{"compound": "BaMn₄O₈", "space_group": "R3̄m", "system": "on the lattice of CaMn4O8", "method": "PBEsol", "N(E) within ~0.4 eV of E_F [states/eV per atom]": 0.399, "spin polarization P close to the Fermi level [%]": -99.66, "highest spin magnetic moment among all atomic sites [Bohr magnetons]": 2.414}